According to BEEF-vdW, the V_Mg (q = 0) defect (site 3 of 3) in Mg5Ag4Cu (space group P4/mmm, #123) (40-site supercell) has a density of states within about 0.4 eV of the Fermi energy of 0.299 states/eV per atom. According to r2SCAN+SOC, In substituting for Sn in Cu3Sn2Bi (space group P63/mmc) (1 in 12) has a density of states within about 0.4 eV of the Fermi energy of 0.376 states/eV per atom. At the DFT-PBEsol level, the Ti_Ta defect in K2TaRuO6 (space group Fm-3m, #225) (1/4 substitution) (remark: not the ground state; doubtful) shows a density of states within about 0.4 eV of the Fermi energy of 0.428 states/eV per atom, a spin polarization near the Fermi level of 12.92 %, a M_tot per cell of 4.247 μ_B and a largest single-site spin moment (m_max) of 0.831 μ_B. At the DFT-PBEsol level, the Cu_Co defect (site 7 of 7) in IrRh6Co7 (space group P3m1, #156) (doped with 4.76% copper) shows a density of states within about 0.4 eV of the Fermi energy of 1.261 states/eV per atom, a spin polarization near the Fermi level of -7.24 %, a M_tot per cell of 38.9 μ_B and a largest single-site spin moment (m_max) of 1.814 μ_B.